We ran MACE-MPA-0 (machine-learned potential) on In₃GaAl₂As₂Sb₄ [Cm] and found that its aggregate compressional wave velocity V_P is 3.973 km/s, its aggregate shear-wave velocity V_S is 2.137 km/s and its Debye temperature from elastic constants is 226.9 K. We ran DFT (PBEsol) on the (0001) surface of CaMg2Bi2 [P-3m1] (22.8 Å film) and found that its ionization energy is 3.76 eV. We ran LAK on a freestanding sheet of SnSb₂Te₄ [R3̄m] (2 layers) and found that its theoretical direct band gap is 0.502 eV. We ran PET-OMat-S (machine-learned potential) on a neutral scandium-on-aluminum antisite (Sc_Al) (site 2 of 2) in ordered Sc₀.₂₅In₀.₂₅Al₀.₅N [P3m1] (32-atom cell, from the pure elements) and found that its ΔE_f is -0.73 eV.